{"formula": "alpha-quartz SiO2", "sg": "#154", "case": "complex formed by boron on the silicon site and aluminum on the silicon site (BSi–AlSi), charge -1, spin 1/2, about C1 symmetry, nucleus: Si with 4 O at 1.59 to 1.63 Å, 3.24 Å from the atom with the most spin", "xc": "PBEsol on HSE06 geometries", "remark": "HSE06, which gave the structure, may spread the hole too far", "net spin on the atom (in its Voronoi cell) [electrons]": 0.000}
{"formula": "diamond cubic Si", "sg": "Fd-3m", "case": "Cr on Si's site, charge 0, spin 1, about Td symmetry, nucleus: Si with 3 Si at 2.35 Å and 1 Cr at 2.44 Å, 2.44 Å from the atom with the most spin, mean of 4 alike", "xc": "DD-PBE0 on HSE06 geometries", "remark": "may be spin-contaminated", "net spin on the atom (in its Voronoi cell) [electrons]": -0.141}
{"formula": "m-HfO2", "case": "complex formed by silicon on the hafnium site and carbon on the oxygen site (SiHf–CO), charge +1, spin 1/2, on the O site with 4 Hf at a mean 2.20 Å, about C1 symmetry, nucleus: Si with 3 O at 1.64 to 1.67 Å and 1 C at 1.85 Å, part of the defect, 1.85 Å from the atom with the most spin", "xc": "r²SCAN on HSE06 geometries", "remark": "this charge is never the stable one", "net spin on the atom (in its Voronoi cell) [electrons]": 0.021}
{"formula": "beta-Si3N4", "case": "zinc on the silicon site (ZnSi), charge 0, spin 1, about Cs symmetry, nucleus: Si with 4 N at 1.72 to 1.73 Å, 4.1 Å from the atom with the most spin, mean of 2 alike", "xc": "DD-PBE0 on HSE06 geometries", "net spin on the atom (in its Voronoi cell) [electrons]": -0.002}
{"formula": "4H-SiC", "sg": "P63mc", "case": "interstitial C next to interstitial O, 4H polytype, charge +1, spin 1/2, about Cs symmetry, nucleus: Si with 4 C at 1.86 to 1.88 Å, 2.76 Å from the atom with the most spin, mean of 2 alike", "xc": "DD-PBE0 on HSE06 geometries", "net spin on the atom (in its Voronoi cell) [electrons]": 0.038}
{"formula": "zinc-blende SiGe", "case": "interstitial iron (Fe_i), an ordered alloy, charge +1, spin 3/2, about C3v symmetry, nucleus: Ge with 4 Si at 2.40 to 2.47 Å and 1 Fe at 2.78 Å, 2.78 Å from the atom with the most spin, mean of 3 alike", "xc": "PBEsol on HSE06 geometries", "net spin on the atom (in its Voronoi cell) [electrons]": 0.009}